GeO8Si2Sn in No. 5 by PBE+D3(BJ) => formation energy per atom -2.04 eV/atom
(11-20) L11 CuNi surface, 3.7 Å film by DFT (LDA) => density of states within about 0.2 eV of the Fermi energy 1.644 states/eV per atom
zinc-blende AsB by hybrid DFT (HSE06) => calculated largest energy gap near the Fermi level 1.968 eV, calculated energy of the lowest unoccupied state relative to the highest occupied state 1.968 eV [experiment: band gap = 1.82 eV (zincblende)]
(11-20) Cs2O surface in No. 166, 6.4 Å film by DFT-PBE => ionization potential 2.26 eV
Ru2FeSi in Fm-3m, (110) surface, 8.3 Å film by DFT-PBE => specific surface energy 2.20 J/m^2
θ-Al2O3, neutral V_Al center (4-fold site), 30-atom cell, O-rich by DFT-PBEsol => E_f 4.61 eV
Ti2CN in R-3m, neutral C-on-N antisite, 28-atom cell by DFT-PBE => mean outward relaxation of the nearest neighbours around the defect -0.006 Å, maximum host-atom displacement 0.011 Å
AgIrRu2 in No. 47, Pd_Ru center, 25% Pd by rSCAN => density of states within about 0.4 eV of the Fermi energy 1.090 states/eV per atom
delta-Al3Pd2, Ni_Pd center, 1 in 12 by DFT-PBE => density of states within about 0.4 eV of the Fermi energy 0.252 states/eV per atom
(100) Hf2Si surface in No. 140, 9.7 Å film by DFT (LDA) => specific surface energy 2.94 J/m^2
Hf2Se3S, sheet by vdW-DF-cx (remark: doubtful: it includes the strain energy of another functional's geometry) => formation energy per atom -1.37 eV/atom
O4SiSn in No. 20 by DFT-PBE => a-axis lattice constant 7.419 Å, b-axis length 7.435 Å, cell parameter along the c axis 7.568 Å, ρ 3.354 g/cc, mean distance to the closest neighbouring atom 1.700 Å, average distance from Sn to its 4 nearest neighbors 1.952 Å
C4VZr3 in No. 221, Mo_V center, 1 in 4 by DFT-PBEsol => density of states within about 0.4 eV of the Fermi energy 0.378 states/eV per atom
beta-GaS, 2D slab, 1 layer by DFT (LDA) (remark: doubtful) => reciprocal of the direction-averaged inverse hole effective mass 3.150 m_e
(11-20) In2PSb surface in No. 156, 6.6 Å film by PET-OMAD-S (machine-learned potential) => specific surface energy 0.44 J/m^2
Ge3N8Si2Zr in No. 44, Bi_Ge center (6-fold site), 1 in 6 by PET-OMat-S (machine-learned potential) => ΔE_sub 3.87 eV